{"compound": "clean monoclinic HfO2(001) surface", "system": "surface Hf atom (bonded to 6 O, and to O of the adsorbate; 1.1 Å below the adsorbate-free surface's top heavy atom) beside reacted HCOOH (split into CHO2 (on Hf) and H (on O)), adsorption density 0.95 nm⁻²", "method": "PBEsol ΔSCF on r²SCAN+rVV10 geometries", "remark": "its lab check passed, but had no case like this; the surface is metastable, as it has a lower form; its calibration, in a metal, may not carry over; other products may be lower; less sure for a transition metal in a compound", "Hf 4f7/2 BE (vs. E_vac of the adsorbate-free surface, one-point calibration to experiment) [eV]": 22.07}